* bare Ir(111) slab, surface Ir atom (bonded to 9 Ir, and to 2 N of the adsorbate; 0.3 Å above the adsorbate-free surface's top heavy atom) beside the adsorbed product of the step N2H4 → NH2* + NH2* (N2H4 dissociates at its N-N bond), surface coverage 0.98 nm⁻²: r2SCAN+rVV10 (remark: the product may have lower forms) shortest Ir–Ir bond 2.70 Å, maximum Ir–Ir bond length 2.97 Å, substrate–adsorbate bond distance d(Ir–N) 2.10 Å